When the gas-phase reaction Ga(SiH3)Cl2 → GaCl2 + SiH3 is calculated with a collision-limit estimate on ωB97M-V//PBE0-D3(BJ) (remark: not checked against measurements), the log10 of the upper limit to the high-pressure-limit rate constant (s⁻¹) at 200 °C is -13.8, the log10 of the upper limit to the high-pressure-limit rate constant (s⁻¹) at 300 °C is -8.2 and the log10 of the upper limit to the high-pressure-limit rate constant (s⁻¹) at 400 °C is -4.4.

When the gas-phase reaction Ag(C5Me5) → Ag + C5Me5 is calculated with a collision-limit estimate on CCSD(T)//PBE0-D3(BJ) (remark: not checked against measurements), the log10 of the upper limit to the high-pressure-limit rate constant (s⁻¹) at 200 °C is 2.0, the log10 of the upper limit to the high-pressure-limit rate constant (s⁻¹) at 300 °C is 4.5 and the log10 of the upper limit to the high-pressure-limit rate constant (s⁻¹) at 400 °C is 6.2.

When the gas-phase reaction InMe2(CF3) → InMe2 + CF3 is calculated with a collision-limit estimate on r²SCAN-D4//PBE0-D3(BJ) (remark: not checked against measurements), the log10 of the upper limit to the high-pressure-limit rate constant (s⁻¹) at 200 °C is -8.6, the log10 of the upper limit to the high-pressure-limit rate constant (s⁻¹) at 300 °C is -3.9 and the log10 of the upper limit to the high-pressure-limit rate constant (s⁻¹) at 400 °C is -0.5.

When the gas-phase reaction Hf(vinyl)(OMe)3 → Hf(OMe)3 + vinyl is calculated with a collision-limit estimate on PBE0-D3(BJ) (remark: not checked against measurements), the log10 of the upper limit to the high-pressure-limit rate constant (s⁻¹) at 200 °C is -18.4, the log10 of the upper limit to the high-pressure-limit rate constant (s⁻¹) at 300 °C is -11.8 and the log10 of the upper limit to the high-pressure-limit rate constant (s⁻¹) at 400 °C is -7.1.

When the gas-phase reaction W(CO)5(PF3) → W(CO)5 + PF3 is calculated with a collision-limit estimate on r²SCAN-D4//PBE0-D3(BJ) (remark: not checked against measurements), the log10 of the upper limit to the high-pressure-limit rate constant (s⁻¹) at 200 °C is -0.9, the log10 of the upper limit to the high-pressure-limit rate constant (s⁻¹) at 300 °C is 2.5 and the log10 of the upper limit to the high-pressure-limit rate constant (s⁻¹) at 400 °C is 4.9.

When the gas-phase reaction Hf(OMe)3(SH) → Hf(OMe)3 + SH is calculated with a collision-limit estimate on r²SCAN-D4//PBE0-D3(BJ) (remark: not checked against measurements), the log10 of the upper limit to the high-pressure-limit rate constant (s⁻¹) at 200 °C is -24.9, the log10 of the upper limit to the high-pressure-limit rate constant (s⁻¹) at 300 °C is -17.4 and the log10 of the upper limit to the high-pressure-limit rate constant (s⁻¹) at 400 °C is -12.1.

When the gas-phase reaction Cu(iPrCp) → Cu + iPrCp is calculated with a collision-limit estimate on CCSD(T)//PBE0-D3(BJ) (remark: not checked against measurements; the program warned about an electronic state), the log10 of the upper limit to the high-pressure-limit rate constant (s⁻¹) at 200 °C is -10.8, the log10 of the upper limit to the high-pressure-limit rate constant (s⁻¹) at 300 °C is -6.0 and the log10 of the upper limit to the high-pressure-limit rate constant (s⁻¹) at 400 °C is -2.6.

We ran a collision-limit estimate on PBE0-D3(BJ) on the gas-phase reaction AlMeCl2(NH3) → AlMeCl2 + NH3 (remark: not checked against measurements) and found that its log10 of the upper limit to the high-pressure-limit rate constant (s⁻¹) at 200 °C is 2.9, its log10 of the upper limit to the high-pressure-limit rate constant (s⁻¹) at 300 °C is 5.4 and its log10 of the upper limit to the high-pressure-limit rate constant (s⁻¹) at 400 °C is 7.2.

When the gas-phase reaction Hf(OMe)4 → Hf(OMe)3 + OMe is calculated with a collision-limit estimate on ωB97M-V//PBE0-D3(BJ) (remark: not checked against measurements), the log10 of the upper limit to the high-pressure-limit rate constant (s⁻¹) at 200 °C is -33.3, the log10 of the upper limit to the high-pressure-limit rate constant (s⁻¹) at 300 °C is -23.9 and the log10 of the upper limit to the high-pressure-limit rate constant (s⁻¹) at 400 °C is -17.3.

When the gas-phase reaction RhCp(CO)(OH2) → RhCp(OH2) + CO is calculated with a collision-limit estimate on r²SCAN-D4//PBE0-D3(BJ) (remark: not checked against measurements), the log10 of the upper limit to the high-pressure-limit rate constant (s⁻¹) at 400 °C is 0.5.

When the gas-phase reaction [BMe2(OAc)]2 → 2 BMe2(OAc) is calculated with a collision-limit estimate on ωB97M(2)//PBE0-D3(BJ) (remark: not checked against measurements; at the collision or kT/h limit), the log10 of the upper limit to the high-pressure-limit rate constant (s⁻¹) at 200 °C is 13.0.

When the gas-phase reaction Ti(NHtBu)(OMe)3 → Ti(OMe)3 + NHtBu is calculated with a collision-limit estimate on ωB97M(2)//PBE0-D3(BJ) (remark: not checked against measurements), the log10 of the upper limit to the high-pressure-limit rate constant (s⁻¹) at 200 °C is -15.3, the log10 of the upper limit to the high-pressure-limit rate constant (s⁻¹) at 300 °C is -9.0 and the log10 of the upper limit to the high-pressure-limit rate constant (s⁻¹) at 400 °C is -4.6.